First-principles data

crystal	symmetry	method	volume [Å³/atom]
vacancy-ordered double perovskite PtCs₂Br₆	#225	LDA	30